Al5P2As3 (Cm) | DFT (PBEsol) (remark: doubtful) | electron effective mass 0.31 electron masses
SrCu2Se2 (I4/mmm) | DFT (PBEsol) | electron effective mass 0.11 electron masses
CsRbNa2S2 (P4mm) | DFT (PBEsol) | electron effective mass 0.27 electron masses
Ga2Al2As3Sb (Cmm2) | DFT (PBEsol) | electron effective mass 0.06 electron masses
BaLaNaS3 (Cmcm) | DFT (r2SCAN) | electron effective mass 0.63 electron masses
MgBe3Se4 (P63mc) | DFT (r2SCAN) | electron effective mass 0.50 electron masses
BaNb2O6 (barium metaniobate) (C2/m) | HISS+SOC | electron effective mass 1.04 electron masses
MgCu2GeTe4 (I-42m) | hybrid DFT (HSE06) (remark: doubtful) | electron effective mass 0.29 electron masses
Cs2H2S (C2/c) | DFT (PBEsol) | electron effective mass 0.47 electron masses
TlLiZn3O4 (Cm) | DFT (r2SCAN) | electron effective mass 0.59 electron masses
CsRbLiGaH6 (P3m1) | DFT (PBEsol) | electron effective mass 0.41 electron masses
Rb3Cd2Cl7 (I4/mmm) | DFT (PBEsol) | electron effective mass 0.42 electron masses
Ca4Cl5F3 (Pm) | DFT (r2SCAN) | electron effective mass 1.05 electron masses
In2Al3AsP4 (R3m) | DFT (r2SCAN) | electron effective mass 0.36 electron masses
HfPb2GeO8 (Immm) | TASK | electron effective mass 0.25 electron masses
SrAcGaO4 (I4mm) | DFT (r2SCAN) | electron effective mass 0.55 electron masses
Li2CdSiSe2Te2 (Fmm2) | DFT (PBEsol) (remark: doubtful) | electron effective mass 0.24 electron masses
K2TeSe3 (Cc) | DFT (PBEsol) (remark: doubtful) | electron effective mass 0.90 electron masses
SrCd5O6 (C2/m) | DFT (r2SCAN) | electron effective mass 0.21 electron masses
RbSnAs (P3m1) | DFT (r2SCAN) | electron effective mass 0.12 electron masses
Tl2AgRhH6 (P-3m1) | HISS | electron effective mass 0.46 electron masses
AlNbO4 (aluminum niobate) (Pnc2) | DFT (PBEsol) (remark: doubtful) | electron effective mass 3.02 electron masses
ZrAuGa (F-43m) | rMGGAC | electron effective mass 0.33 electron masses
CsScC2S6 (R-3) | WC | electron effective mass 0.69 electron masses
CsMgBiBr6 (P312) | DFT (PBEsol) | electron effective mass 0.95 electron masses
TlVF6 (R-3m) | rVV10 (remark: doubtful) | electron effective mass 2.51 electron masses
Sr2InSbO6 (C2/m) | MS2 | electron effective mass 0.33 electron masses
MgCd4Te5 (R3m) | r2SCAN+rVV10 | electron effective mass 0.11 electron masses
Cd5HgS5Se (P3m1) | DFT (PBEsol) (remark: doubtful: the gap is so narrow that the bands may be inverted) | electron effective mass 0.06 electron masses
Pb6CdSe7 (I4/mmm) | r2SCAN-L (remark: doubtful) | electron effective mass 0.21 electron masses
PbHg4S5 (Imm2) | DFT (PBEsol) | electron effective mass 0.52 electron masses
K3LuTa2O8 (P-3m1) | r2SCAN+D3(BJ)-ATM | electron effective mass 0.53 electron masses